Q: What does r2SCAN give for AlAs in F$\bar{4}$3m, #216 (pure shear stress on the (001) plane in the [100] direction)?
A: The d(Al–As) of the most stretched bond at shear strain γ = 17.5% is 2.537 Å, the d(Al–As) of the most stretched bond at shear strain γ = 21% is 2.559 Å, the d(Al–As) of the most stretched bond at shear strain γ = 24.5% is 2.575 Å, the d(Al–As) of the most stretched bond at shear strain γ = 28% is 2.587 Å, the d(Al–As) of the most stretched bond at shear strain γ = 31.5% is 2.598 Å and the d(Al–As) of the most stretched bond at shear strain γ = 35% is 2.605 Å.